First-principles data

r²SCAN gives P_{N} in InZr3N [Cmcm] (1/6 substitution) a DOS within ~0.4 eV of EF of 0.531 states/eV per atom. HSE06 gives Ni_{Sn} (10-fold site) in Sn3Pt2 [P6_3/mmc] (16.7% Ni-doped) a DOS within ~0.4 eV of EF of 0.274 states/eV per atom, a spin polarization P close to the Fermi level of -1.23 %, a cell spin magnetic moment of 1.062 Bohr magnetons and a maximum site-projected spin moment of 1.011 Bohr magnetons.